Within PBEsol, orthorhombic Hf2TiN3 in No. 71 ((010) biaxial strain, ε = +3%) is found to have a strain normal to the (010) plane of -1.161 %.
monoclinic YSc3AlN5 in No. 8 ((010) biaxial strain, ε = +0.5%) was studied in PBEsol, where its strain normal to the (010) plane equals -0.319 %.